r²SCAN gives a neutral P vacancy (site 3 of 3) in orthorhombic In<sub>6</sub>NP<sub>5</sub> (#25) (24-atom cell) a computed gap between filled and empty levels of 0.000 eV.

r²SCAN gives a neutral Ge vacancy (site 1 of 2) in rhombohedral SrGe<sub>2</sub> (strontium germanide) (#166) (24-atom cell) a computed gap between filled and empty levels of 0.000 eV.

GGA-PBEsol gives Ni incorporated on the Tl sublattice (site 1 of 2) in rhombohedral RbScTl<sub>2</sub>Cl<sub>6</sub> (rubidium scandium thallium chloride) (#146) (1 in 6) a computed gap between filled and empty levels of 0.000 eV.

TM predicts that Au incorporated on the Ag sublattice in trigonal Ca<sub>3</sub>Ag<sub>3</sub>As<sub>2</sub>Sb (#157) (1 in 18) has a computed gap between filled and empty levels of 0.000 eV.

DD-RSH-CAM predicts that vanadium incorporated on the Cd sublattice in tetragonal CdAs<sub>2</sub> (cadmium arsenide) (#98) (1 in 16) has a computed gap between filled and empty levels of 0.835 eV, a net spin moment of the cell of 3 μB and a largest spin moment on one atom of 2.673 μB.

HSE predicts that cubic K<sub>2</sub>LaO<sub>6</sub>At (#225) has a computed gap between filled and empty levels of 2.546 eV.

GGA-PBEsol gives a neutral Hg vacancy (site 1 of 2) in tetragonal ordered Cd<sub>0.25</sub>Hg<sub>0.75</sub>Te (#121) (32-atom cell) a computed gap between filled and empty levels of 0.000 eV.

LDA predicts that a neutral In vacancy (site 1 of 2) in triclinic In<sub>2</sub>Ga<sub>3</sub>Al<sub>3</sub>Sb<sub>8</sub> (indium gallium aluminum antimonide) (#1) (32-atom cell) has a computed gap between filled and empty levels of 0.000 eV.

LDA gives MgPb3S3Se (R3m) a computed gap between filled and empty levels of 0.192 eV.

LDA gives trigonal In<sub>8</sub>P<sub>4</sub>As<sub>3</sub>Sb (#156) a computed gap between filled and empty levels of 0.000 eV.

GGA-PBEsol predicts that Pb incorporated on the Ga sublattice in chalcopyrite CuGaTe<sub>2</sub> (1 in 8) has a computed gap between filled and empty levels of 0.000 eV.

TM gives tetragonal Al<sub>3</sub>N<sub>2</sub>P (#119) a computed gap between filled and empty levels of 0.172 eV.